First-principles data

According to r2SCAN, cadmium telluride (CdTe) in F-43m ([210] tensile deformation with full transverse and shear relaxation) has a strain energy (at 1% tensile strain) of 0.3 meV/atom, a strain energy (at 2.5% tensile strain) of 2.2 meV/atom, a strain energy (at 5% tensile strain) of 8.8 meV/atom, a strain energy (at 7.5% tensile strain) of 19.7 meV/atom, a strain energy (at 10% tensile strain) of 34.5 meV/atom and a strain energy (at 12.5% tensile strain) of 52.8 meV/atom.
According to ωB97X-D3(BJ), the transition state of the gas-phase ligand exchange Sc(Me-amd)Cp2 + SiH3N(CH3)2 → Sc(N(CH3)2)Cp2 + SiH3N(C(CH3)(NCH3))(CH3) (singlet path, step 2 of 2; Me-amd: N,N'-dimethylacetamidinate) has a Si-N distance (bond that the reaction forms) of 1.78 Å and a Si-N Mayer bond order (bond that the reaction forms) of 0.98.
According to r2SCAN on r2SCAN+rVV10 geometries, an F atom (bonded to Si of the surface; F-surface Si 1.61 Å; one of 2 alike) of reacted ClF3 (split into Cl (on Si) and 3 × F (on Si)) on (100) surface of Si<sub>0.5</sub>Ge<sub>0.5</sub> with each dimer capped by OH at silicon and H at germanium, the groups alternating sides along the row (areal coverage of 0.82 per square nanometer) (remark: one random arrangement of the alloy; other products may be lower) has a Bader charge of F (ground state) of -0.85 e, a Bader charge of F (with the core hole, counting its charge) of -0.07 e, an adsorbate's gain of Bader electrons with the core hole (which overstates the charge transfer) of 0.21 and a range of the initial-state F 1s shifts over the like atoms (highest less lowest) of 0.23 eV.
According to HSE06, an Ag-on-Zn substitution adjacent to a Li-on-Zn substitution (AgZn–LiZn) in wurtzite zinc oxide in P6<sub>3</sub>mc (charge -1, spin 1/2, about Cs symmetry, nucleus: O with 2 Zn at 1.92 Å, 1 Ag at 2.02 Å and 1 Li at 2.09 Å, 2.02 Å from the atom with the most spin) has a net p spin on the atom (in its PAW sphere) of 0.218 electrons.
At the LDA level, m-Hf<sub>0.5</sub>Zr<sub>0.5</sub>O<sub>2</sub> (P21/c) (lattice-matched to the polar phase's (011) plane under -1% biaxial strain, own minimum-energy orientation, cation disorder from a single Hf<sub>16</sub>Zr<sub>16</sub>O<sub>64</sub> SQS) (remark: not checked against measurements) shows an energy relative to the polar Pca21 film of 21.2 meV per formula unit.
At the r2SCAN+rVV10 level, tetragonal (P42/nmc) ZrO2 with Ba on 3.12% of the cation sites and Ta on 6.25% of the cation sites (stress-free, one quasi-random Zr29Ta2BaO64 cell) (remark: this method missed its lab check) shows an energy relative to the polar Pca21 phase of 22.8 meV per formula unit.
At the HSE06 ΔSCF on r2SCAN geometries level, a Zn atom (neighbours O at 2.03, 2.05, 2.07, 2.29 and 2.31 Å; H at 1.69 Å; nearest metal Zn at 2.77 Å; 1.69 Å from the defect) at an O vacancy holding one H (charge -1; as H on metal; the missing O was bonded to 1 In, 2 Ga and 1 Zn; nearest metals Ga at 1.8 Å, In at 1.9 Å, Ga at 2.3 Å, Zn at 2.3 Å and Ga at 3.5 Å) in amorphous In-Ga-Zn oxide (In:Ga:Zn = 3:2:1) (remark: not checked against measurements; a learned potential made the glass; metals trap two of the electrons, and in HSE06 such forms are almost never as stable as charge +1; without the cell's charged background, about 0.2 eV higher per unit of positive charge) shows a core-level Zn 2p binding-energy shift (relative to its element's mean in the defect-free film) of -0.11 eV.
At the rev-vdW-DF2 level, SiHCl<sub>2</sub> adsorbed on an IrSi(011) slab (axes b < a < c), Si-terminated and precovered with 19.1 Ir per nm² (surface cell area 1.57 nm²) (remark: an adsorbed state may be short-lived) shows a net Bader charge on the adsorbate of 0.47 e, a work function change on adsorption of -0.06 eV and a highest harmonic wavenumber of the adsorbate of 2154 cm-1.
At the r2SCAN level, Pd2Si in P-62m (Fe2P-type structure, in shear on (01-10) along [0001], other stresses relaxed) shows a lowest phonon frequency (of the zone-centre optical modes, negative if imaginary, at 7% shear strain) of 0.98 THz.
According to HSE06, the Cl_O defect in a-In-Ga-O (In/Ga = 2/1) (remark: a learned potential made the glass; not checked against measurements; a lower hop is often missed; one hop doesn't show how mobile it is) has a standard deviation over sites of the lowest single-hop barrier (charge +1, Cl moves to another place) of 0.60 eV.
At the r2SCAN ΔSCF on r2SCAN+rVV10 geometries level, an N atom (in C4H13N2Si; bonded to 2 C and Si, and to Ti of the surface) of the adsorbed product of the step SiH(NMe2)3 → SiH(NMe2)2* + NMe2* on bare TiN(100) (coverage 0.86 per nm²) (remark: its lab check passed, but had no case like this; the program warned about the relaxation's electronic state; the product may have lower forms) shows an initial-state part of the N 1s shift (relative to the substrate's own line) of 0.67 eV.
At the r2SCAN level, a C antisite on the Si site adjacent to a Si antisite on the C site (CSi–SiC) in 4H-silicon carbide in P6<sub>3</sub>mc (4H polytype, charge +1, Cs symmetry, local vibrational mode: the highest of 5) (remark: may lie within the host's longitudinal optical band) shows a harmonic wavenumber of 984 cm-1, a harmonic wavenumber (96-site cell, one k-point) of 959 cm-1 and a harmonic wavenumber (³⁰Si in place of ²⁸Si at the defect's Si) of 981 cm-1.
At the rev-vdW-DF2 level, the decomposition of Co(CH<sub>2</sub>CHCH<sub>2</sub>)(CO)<sub>3</sub>* to Co(CH<sub>2</sub>CHCH)(CO)<sub>3</sub>* + H* over Co/Si-terminated CoSi(100) in the presence of preadsorbed atomic chlorine (6.4 atoms/nm²) (surface cell area 1.56 nm²) (remark: the barrier may be too high, as the path starts above the reactants' lowest state; the surface itself rearranges; the layer rearranges into a higher form than its reference, and a lower one may exist) shows a C-H distance in the transition state (breaking bond) of 1.43 Å, a magnitude of the transition state's imaginary frequency (rigid slab) of 392 cm-1, a net Bader charge on the adsorbate in the transition state of -0.32 e and a zero-point correction to the forward barrier of -0.15 eV.
At the ωB97X-D3(BJ) level, the gas-phase protolysis MoH2(EtCp)2 + HI → MoH(EtCp)2I + H2 shows a Mo-H distance (reacting bond in the first reactant) of 1.67 Å, a Mo-H Mayer bond order (reacting bond in the first reactant) of 0.84, a Hirshfeld charge on the Mo in the first reactant of 0.35 e, a H-I distance (reacting bond in the second reactant) of 1.61 Å and a H-I Mayer bond order (reacting bond in the second reactant) of 0.99.
According to r2SCAN+rVV10//rev-vdW-DF2, the dissociation step SiH<sub>3</sub>CH<sub>3</sub>(a) → CH<sub>3</sub>(a) + SiH<sub>3</sub>(a) on the Si-terminated Mo<sub>3</sub>Si(110) slab with extra Si preadsorbed at an areal density of 8.9 nm⁻² (surface cell area 1.35 nm²) (remark: not checked against measurements) has a reaction energy (each species adsorbed separately) of -1.23 eV.
According to r2SCAN+rVV10 with HSE06 band edges, Se on Sb's site in Al2SbAs in P-4m2 (an ordered alloy, in the growth that favours it most, with chemical potentials relative to the elements of -1.65 eV for Se and -0.48 eV for Sb) (remark: not checked against measurements) has a formation energy with Fermi level at valence band top (charge +1) of -0.56 eV, a formation energy with Fermi level at valence band top (charge -1) of 2.56 eV and a formation energy with Fermi level in mid gap of 0.10 eV.
At the r2SCAN with a full core hole level, an O atom (neighbours Ga at 1.85 Å (which has 4 O), Ga at 1.88 Å (4 O), Ga at 1.97 Å (4 O); 2.48 Å from the defect) at an O vacancy (charge +2; the missing O was bonded to 4 Ga; nearest metals Ga at 2.1 Å, Ga at 2.3 Å, Ga at 2.4 Å, Ga at 2.7 Å and Ga at 3.1 Å) in amorphous In-Ga-O with In:Ga = 1:5 (broadening width 1 eV, energies corrected to reproduce the experimental peak in ZnO) (remark: such values missed their lab check; a learned potential made the glass; includes a lasting rearrangement of the glass) shows an onset of the O K-edge absorption (where the cross-section reaches 0.25 Mb) of 532.76 eV, a centroid of the O K-edge absorption (over 528 to 548 eV) of 538.68 eV, a peak energy of the O K-edge absorption (1st of 4 peaks) of 534.4 eV, a peak energy of the O K-edge absorption (2nd of 4 peaks) of 537.0 eV, a peak energy of the O K-edge absorption (3rd of 4 peaks) of 541.0 eV and a peak energy of the O K-edge absorption (4th of 4 peaks) of 546.1 eV.
According to harmonic transition-state theory on optB88-vdW//rev-vdW-DF2, the reaction SiICH3* → CH3* + SiI* on Mo/Si-terminated tetragonal MoSi2(110) (remark: the same calculation in rev-vdW-DF2 missed its lab check on barriers) has a log10 of the forward rate constant in s⁻¹ (200 °C) of -5.4, a log10 of the forward rate constant in s⁻¹ (300 °C) of -2.2, a log10 of the forward rate constant in s⁻¹ (400 °C) of 0.0 and a log10 of the backward rate constant in s⁻¹ (300 °C, per site at unit coverages) of 1.4.
According to HSE06 on r2SCAN+rVV10 geometries, 2H-MoTe<sub>2</sub> (P63/mmc) with 6.25% of the Te atoms replaced by O (1.6×10²¹ cm⁻³) (periodically doped bulk layered solid, neutral dopants, cell held at the pristine r2SCAN+rVV10 size and shape, no spin-orbit interaction) (remark: not checked against measurements) has a band velocity relative to the undoped band's (corrected for the array's band folding, conduction band, at the level that one electron per dopant would reach) of 0.68, a spectral weight kept by the unfolded band (conduction band, at the level that one electron per dopant would reach) of 70 %, a share of the band on O (conduction band, at the level that one electron per dopant would reach) of 1.4 % and a share of the band on the replaced atom before doping (conduction band, at the level that one electron per dopant would reach) of 1.4 %.
At the r2SCAN+rVV10 level, the band of the Ga-O stretch of OH bonded to Ga (the higher in wavenumber of 2 such; one mode per cell) at the reacting site before the step O-H* + MoO2Cl2 → O-MoO2Cl* + HCl on amorphous InGaZnO4 with 6.9 OH per nm² (1.2 nm² cell) (remark: one small patch, and a learned potential made the glass) shows a mean length of the stretching bonds of 1.789 Å and a Cartesian force constant between the bond's two atoms (along the bond) of 19.8 eV/Å².
At the HSE06-D3//r2SCAN+rVV10 level, SiMe3Cl adsorbed on Si(111), with one F on each top Si atom (coverage 0.87 per nm², intact) (remark: not checked against measurements; an idealized termination) shows an adsorption energy (negative if bound) of -0.31 eV.
At the LAK with a full core hole on r2SCAN geometries level, an O atom (neighbours Zn at 1.89 Å (which has 4 O), Zn at 2.02 Å (4 O), Zn at 2.07 Å (4 O), Zn at 2.16 Å (4 O)) in amorphous Ga-Zn-O with Ga:Zn = 1:2 (quenched structure 7 without defects, reorganized into a lower-energy form, spectrum broadened by 1 eV, energy scale aligned using the measured ZnO peak) (remark: such values missed their lab check; a learned potential made the glass) shows an onset of the O K-edge absorption (where the cross-section reaches 0.25 Mb) of 531.43 eV, a centroid of the O K-edge absorption (over 528 to 548 eV) of 538.35 eV, a peak energy of the O K-edge absorption (1st of 4 peaks) of 533.7 eV, a peak energy of the O K-edge absorption (2nd of 4 peaks) of 536.5 eV, a peak energy of the O K-edge absorption (3rd of 4 peaks) of 541.6 eV and a peak energy of the O K-edge absorption (4th of 4 peaks) of 545.3 eV.
According to ωB97M-V//ωB97X-D3(BJ), the gas-phase dissociative ionization e⁻ + AsMe2(NEtMe) → AsMe(NEtMe)⁺ + CH3 + 2 e⁻ (remark: not checked against measurements) has a thermochemical threshold energy at 0 K of 8.89 eV.
According to RPBE ΔSCF on r2SCAN+rVV10 geometries, an O atom (bonded to C; O-C 1.15 Å; one of 2 alike) of intact adsorbed dicobalt hexacarbonyl tert-butylacetylene on pristine rhodium (111) substrate (areal coverage of 1.01 per square nanometer) (remark: not checked against measurements; partly dissociated, with a bond stretched by over 18%; at best metastable, as a reacted form is lower; a charge-transfer final state, so the main line may lie higher) has a core-level O 1s binding-energy shift (relative to O bonded to C in gaseous CCTBA, after adding the adsorbate-free surface's work function) of -2.28 eV.
At the HSE06 level, an isolated Ni adatom on 2% biaxially compressed free-standing monolayer 2H-WS<sub>2</sub> (remark: such sites, shapes and spins missed their lab check) shows a height of the Ni atom above the sheet's outer atomic plane (charge 0) of 0.99 Å, a Bader charge of the Ni atom (charge 0) of 0.29 e, a net spin moment (charge -1) of 1 μB, a distance from the Ni atom to its nearest neighbour, S (charge -1) of 2.09 Å, a height of the Ni atom above the sheet's outer atomic plane (charge -1) of 1.02 Å and a Bader charge of the Ni atom (charge -1) of 0.20 e.
According to DD-PBE0 on HSE06 geometries, a Ga-on-Ti substitution adjacent to an O monovacancy (GaTi–VO) in rutile titanium dioxide (charge 0, spin 1/2, about C1 symmetry, nucleus: Ti with 6 O at 2.00 to 2.02 Å, with the most spin) (remark: the defect's images may have set the spin's place) has a net spin on the atom (in its Voronoi cell) of 0.558 electrons.
At the HSE06//r2SCAN+rVV10 level, the reaction Cl(g) → Cl(surface) on initially clean GaN(10-10) after adsorption of 2.0 Cl atoms per nm² (0.99 nm² surface cell) (remark: not checked against measurements) shows a mean reaction energy (from zero up to this coverage) of -2.75 eV.
At the BEEF-vdW on rev-vdW-DF2 geometries level, an ordered monolayer of the carboxylic acid C12H24O3 (R-COOH → RCOO* + ½ H2, R = 11-hydroxyundecyl) on pristine (111) facet of Ir (remark: this kind of calculation missed its lab check) shows a packing density with the lowest energy per molecule (out of 3.93, 4.49 and 5.24) of 4.49 molecules/nm².
According to RPBE//rev-vdW-DF2, the reaction RhCl3* + H* → RhCl2* + HCl* on Si-terminated MnP-type RhSi(011) (axes b < a < c) precovered with 15.2 H per nm² (1.58 nm² cell) (remark: an adsorbed state may be short-lived; the barrier may be too low, as DFT didn't follow the whole path; a lower path may have been missed) has an activation barrier from the separately adsorbed reactants of 1.15 eV.
According to HSE06 on r2SCAN geometries, an O atom (bonded to 2 In and 1 Ga at 1.85 to 2.10 Å) in amorphous In-Ga-O with In:Ga = 1:1 (no defects, quench #7) (remark: such values missed their lab check; a learned potential made the glass) has a quadrupole coupling C_Q of ¹⁷O of 4.35 MHz.
According to DLPNO-CCSD(T)/CBS//B3LYP-D4 plus ωB97M-V/SMD solvation, the aqueous cleavage of the Si-H bond of SiH(SiH3)2-H (a cluster model of silicon) by HF2⁻ (1 further explicit water, etchant at 1 mol/L, associative path) (remark: this method missed its lab check; the change with temperature is unreliable; rough, as its top isn't a saddle; with so few waters the barrier may be far off) has a log10 of the Eyring rate per bond in s⁻¹ (80 °C, 1 mol/L of etchant) of -1.9.
According to RPBE//rev-vdW-DF2, AlH3(N(CH3)3) adsorbed on Al-terminated θ-CuAl2(001) precovered with 3.3 (Cp) per nm² (surface cell area 1.83 nm²) (remark: the same calculation in rev-vdW-DF2 missed its lab check on clean surfaces; the surface itself rearranges; an adsorbed state may be short-lived; the search may have missed a lower arrangement of the layer; the clean surface's cell may differ in width) has a change in adsorption energy from the clean surface (positive if weaker) of 1.29 eV.